Formula  Space group  System  Functional  Result  observed
triclinic MgIn$_3$SnP$_5$  P1  -  r2SCAN+rVV10  density 4.23 g/cm³; energy above competing phases 5 meV/atom; cohesive energy 3.46 eV/atom  -
cubic Nb$_6$NiSn  Pm-3  -  DFT-r2SCAN  density 8.71 g/cm³; energy above competing phases 102 meV/atom; cohesive energy 5.89 eV/atom; states at Fermi level 1.25 per eV per atom  -
orthorhombic InGeSbTe$_4$  Pnma  -  DFT-r2SCAN  density 5.89 g/cm³; energy above competing phases 55 meV/atom; cohesive energy 2.73 eV/atom  InGeSbTe4 (trigonal): density 6.4722 g/cm³ (X-ray density from lattice parameters)
trigonal Hg$_9$Al$_2$Ge$_4$F$_{24}$  P-3  -  r2SCAN+rVV10  density 7.73 g/cm³; energy above competing phases 26 meV/atom; cohesive energy 3.60 eV/atom; states at Fermi level 0.06 per eV per atom  -
triclinic Tl$_2$Ag$_2$HgZn$_3$As$_4$Se$_{12}$  P1  -  DFT-r2SCAN  density 5.47 g/cm³; energy above competing phases 43 meV/atom; cohesive energy 2.71 eV/atom  -
trigonal Si$_{12}$BC$_{11}$  P3m1  -  DFT-r2SCAN  density 3.15 g/cm³; energy above competing phases 75 meV/atom; cohesive energy 6.28 eV/atom; states at Fermi level 0.13 per eV per atom  -
rhombohedral TlPbO$_3$  R-3  -  DFT-r2SCAN  density 10.06 g/cm³; energy above competing phases 109 meV/atom; cohesive energy 3.52 eV/atom; states at Fermi level 0.48 per eV per atom  -
tetragonal CuAu$_2$TaTe$_4$  P4$_2$/n  -  DFT-r2SCAN  density 7.91 g/cm³; energy above competing phases 138 meV/atom; cohesive energy 3.62 eV/atom  -
tetragonal HfAl$_2$Ge  I4/mmm  -  DFT-r2SCAN  density 7.50 g/cm³; energy above competing phases 33 meV/atom; cohesive energy 4.74 eV/atom; states at Fermi level 0.36 per eV per atom  -
rhombohedral Sr$_6$ScGa(BO$_3$)$_6$  R-3  -  DFT-r2SCAN  density 4.33 g/cm³; energy above competing phases -11 meV/atom; cohesive energy 6.35 eV/atom  -
tetragonal Pt$_2$ThSe$_4$  I4$_1$/a  -  r2SCAN+D4  density 9.70 g/cm³; energy above competing phases 60 meV/atom  -
rhombohedral Tl$_3$TaS$_2$  R3m  -  rev-vdW-DF2  density 9.72 g/cm³; energy above competing phases 34 meV/atom; states at Fermi level 0.45 per eV per atom  -
trigonal SrRu$_2$O$_6$  P-31m  -  DFT-r2SCAN  density 5.17 g/cm³; energy above competing phases -46 meV/atom; cohesive energy 5.16 eV/atom  -
monoclinic Cs$_4$SnO$_4$  C2/c  -  DFT-r2SCAN  density 5.00 g/cm³; energy above competing phases -81 meV/atom; cohesive energy 3.55 eV/atom  -
MgZrTiB₆  P6mm, hexagonal  -  DFT-r2SCAN  density 4.43 g/cm³; energy above competing phases 26 meV/atom; cohesive energy 6.23 eV/atom; states at Fermi level 0.08 per eV per atom  -
α-As$_4$S$_4$  -  -  r2SCAN+rVV10  density 3.55 g/cm³; energy above competing phases -11 meV/atom; cohesive energy 3.23 eV/atom  density 3.5 g/cm³
cubic K$_2$BiIrO$_6$  Fm-3m  -  DFT-r2SCAN  density 6.48 g/cm³; energy above competing phases 88 meV/atom; cohesive energy 3.99 eV/atom; states at Fermi level 0.48 per eV per atom  -
monoclinic ordered Cd$_{0.25}$Zn$_{0.75}$Se  P2$_1$  -  r2SCAN+rVV10  density 5.45 g/cm³; energy above competing phases 8 meV/atom; cohesive energy 2.94 eV/atom  -
orthorhombic InAl$_2$Sb$_3$  Amm2  -  r2SCAN+rVV10  density 4.62 g/cm³; energy above competing phases 78 meV/atom; cohesive energy 3.23 eV/atom  -
orthorhombic BaCaNb$_2$O$_6$  Pmn2$_1$  -  DFT-r2SCAN  density 5.78 g/cm³; energy above competing phases 81 meV/atom; cohesive energy 6.44 eV/atom; states at Fermi level 0.28 per eV per atom  -
orthorhombic CsScO$_2$  Cmce  -  r2SCAN+rVV10  density 4.03 g/cm³; energy above competing phases 66 meV/atom; cohesive energy 5.58 eV/atom  -
tetragonal BiIn$_3$Te$_2$  I4/mmm  -  r2SCAN+rVV10  density 7.51 g/cm³; energy above competing phases 30 meV/atom; cohesive energy 2.86 eV/atom; states at Fermi level 0.33 per eV per atom  -
hexagonal ZrAl$_3$C$_3$  P6$_3$/mmc  -  DFT-r2SCAN  density 4.23 g/cm³; energy above competing phases 27 meV/atom; cohesive energy 6.06 eV/atom; states at Fermi level 0.13 per eV per atom  -
orthorhombic GeSe  Cmc2$_1$  -  r2SCAN+D4  density 5.42 g/cm³; energy above competing phases 55 meV/atom  GeSe (orthorhombic, Pnma): density 5.6 g/cm³ (298 K)
orthorhombic CoNi$_2$  Cmcm  -  DFT-r2SCAN  density 9.23 g/cm³; energy above competing phases 18 meV/atom; cohesive energy 4.68 eV/atom; states at Fermi level 0.91 per eV per atom  -
tetragonal Ti$_2$NbSe  P4/nmm  -  DFT-r2SCAN  density 5.94 g/cm³; energy above competing phases 59 meV/atom; cohesive energy 5.22 eV/atom; states at Fermi level 0.91 per eV per atom  -
SnSe  P-43m  no spin  DFT-r2SCAN  density 5.89 g/cm³; cohesive energy 3.30 eV/atom  SnSe (Pnma): density 6.179 g/cm³, cohesive energy 619 kJ/mol, or 3.21 eV per atom (heats of formation)
MgCo6Ge6  P-62m  -  DFT-r2SCAN  density 8.12 g/cm³; energy above competing phases 47 meV/atom; cohesive energy 4.19 eV/atom; states at Fermi level 0.32 per eV per atom  -
hexagonal NaNb$_2$CO$_2$  P6$_3$/mmc  -  DFT-r2SCAN  density 6.10 g/cm³; energy above competing phases 52 meV/atom; cohesive energy 6.35 eV/atom; states at Fermi level 0.18 per eV per atom  -
gamma-WO$_3$  -  -  DFT-r2SCAN  density 7.16 g/cm³  density 7.2 g/cm³ (monoclinic)
gamma-NaAsSe$_2$  -  -  r2SCAN+rVV10  density 4.16 g/cm³; energy above competing phases -32 meV/atom; cohesive energy 3.04 eV/atom  -
orthorhombic ordered NiHg$_{0.5}$Cd$_{0.5}$  Fdd2  -  DFT-r2SCAN  density 11.57 g/cm³; energy above competing phases 82 meV/atom; cohesive energy 2.64 eV/atom; states at Fermi level 0.49 per eV per atom  -